rhombohedral Zn₃GaAlS₆ (R3m)
functional: r²SCAN+D3(BJ)
remark: without LO-TO splitting
highest zone-center phonon frequency: 441 cm⁻¹

rhombohedral FrIBrCl (R3m)
functional: TASK
computed band gap: 2.86 eV

tetragonal LaTaPO (P4/nmm)
functional: DFT (LDA)
volume: 17.8 Å³ per atom

trigonal V₂SiMoC₄ (P3m1), (0001) in-plane biaxial strain of -1.5%, no out-of-plane cell relaxation
functional: hybrid DFT (HSE06)
computed band gap: 0.00 eV